Computed values

| Formula | Space group | System | Functional | Remark | Result |
|---|---|---|---|---|---|
| Hf4SiN3 | P63/mmc | neutral C interstitial, 48-atom cell | r2SCAN+SOC | - | N(E) within ~0.4 eV of EF 0.296 states/eV per atom |
| VAgSrO4 | P21/m | neutral vanadium-on-strontium antisite, supercell size: 28 atoms, reference: pure elements | PBEsol | - | defect formation enthalpy ΔHf 3.91 eV |
| AlGaHgS3Se | P1 | H_i⁰ defect, supercell size: 35 atoms, reference: pure elements | r²SCAN | - | defect formation enthalpy ΔHf 1.54 eV |
| Bi2PdY | P4/nmm | (101) surface plane, 8.2 Å thick layer | LDA | doubtful: it includes the strain energy of another functional's geometry | E_surf 0.92 J/m^2 |
| CrW3B4 | P1 | Ga_B defect (site 4 of 4), 1/16 substitution | HSEsol+SOC | - | N(E) within ~0.4 eV of EF 0.297 states/eV per atom |
| TiZr2Se6 | P-31m | ultrathin sheet, 1-layer | vdW-DF3-opt2 | - | cleaving energy 0.36 J/m^2 |
| AlYSi2 | P-3m1 | - | MACE-MPA-0 (machine-learned potential) | - | stiffness matrix element C44 50.67 GPa; Poisson's ratio νH in the Hill approximation 0.297; polycrystalline longitudinal sound velocity 6.179 km s⁻¹; vt (polycrystal) 3.319 km s⁻¹; Debye temperature from elastic constants 408.9 K |
| barium zirconate (BaZrO3) | I4/mcm | Ge_O defect (4-fold site), 1/24 substitution | mTASK | - | net spin magnetisation per cell 2.001 μB; maximum local spin moment 0.756 μB |